Calculated properties

1. ZnAl₂Se₄, 2D slab: DFT (PBEsol) D(E) averaged from about 0.2 eV below to about 0.2 eV above EF 0.180 states/eV per atom
2. tetragonal Ba₄MoCr₃O₁₂ [I4/mmm]: PBE+U max. atomic spin moment ms 2.850 Bohr magnetons